DFT results

Task: estimate the DD-PBE0 on HSE06 geometries result for a Sc(Hf)-Hᵢ pair in monoclinic HfO₂ (P2₁/c) (charge -1, spin 1/2, about C1 symmetry, nucleus: O with 1 H at 0.99 Å, 1 Sc at 2.12 Å and 2 Hf at 2.19 to 2.21 Å, 2.19 Å from the atom with the most spin) (remark: this charge is never the stable one).
Answer: isotropic ¹⁷O hyperfine coupling a -36.1 MHz, axial ¹⁷O hyperfine coupling b (A∥ = a + 2b) -9.36 MHz, quadrupole coupling eQVzz/h of ¹⁷O -5.98 MHz and net spin on the atom (in its Voronoi cell) 0.053 electrons

Task: estimate the r2SCAN on HSE06 geometries result for a Mg(Al)-V(Al) pair in θ-Al₂O₃ (charge -1, spin 3/2, on the Al site with 4 O at a mean 1.77 Å and the Al site with 6 O at a mean 1.93 Å, about Cs symmetry, nucleus: O with 2 Al at 1.90 Å, with the most spin) (remark: the ground state is unsure; in a test radical the isotropic part was over 25% off the all-electron value).
Answer: isotropic ¹⁷O hyperfine coupling a -33.9 MHz and axial ¹⁷O hyperfine coupling b (A∥ = a + 2b) -43.1 MHz

Task: estimate the r2SCAN on HSE06 geometries result for a Li(Ga)-V(O) pair in beta-Ga₂O₃ (charge -1, spin 1/2, on the O site with 3 Ga at a mean 1.91 Å and the Ga site with 6 O at a mean 2.00 Å, about C1 symmetry, nucleus: O with 3 Ga at 1.85 to 1.94 Å, 1.85 Å from the atom with the most spin) (remark: this charge is never the stable one; in a test radical the isotropic part was over 25% off the all-electron value).
Answer: isotropic ¹⁷O hyperfine coupling a -46.5 MHz and axial ¹⁷O hyperfine coupling b (A∥ = a + 2b) -10.3 MHz

Task: estimate the HSE06 hybrid DFT result for a Ga(Hf)-Y(Hf) pair in HfZrO₄ (Pc) (polar orthorhombic phase, Hf and Zr in alternate (001) planes, charge -1, spin 1/2, about C1 symmetry, nucleus: O with 1 Hf at 2.05 Å, 1 Ga at 2.10 Å, 1 Zr at 2.19 Å and 1 O at 2.33 Å, 2.33 Å from the atom with the most spin) (remark: a lower, rearranged state exists).
Answer: isotropic ¹⁷O hyperfine coupling a -52.6 MHz, axial ¹⁷O hyperfine coupling b (A∥ = a + 2b) -46.0 MHz, quadrupole coupling eQVzz/h of ¹⁷O -3.93 MHz, field-gradient asymmetry η 0.22, net spin on the atom (in its Voronoi cell) 0.279 electrons and net s spin on the atom (in its PAW sphere) 0.008 electrons

Q: What does HSE06 hybrid DFT give for a Ge(Zr)-Hf(Zr) pair in monoclinic ZrO₂ (P2₁/c) (charge +1, spin 1/2, about C1 symmetry, nucleus: O with 1 Ge at 1.92 Å, 1 Hf at 2.26 Å and 2 Zr at 2.28 to 2.79 Å, 2.46 Å from the atom with the most spin)?
A: The isotropic ¹⁷O hyperfine coupling a is -17.2 MHz, the axial ¹⁷O hyperfine coupling b (A∥ = a + 2b) is -17.1 MHz, the quadrupole coupling eQVzz/h of ¹⁷O is -4.55 MHz, the field-gradient asymmetry η is 0.68, the net spin on the atom (in its Voronoi cell) is 0.100 electrons and the net s spin on the atom (in its PAW sphere) is 0.003 electrons.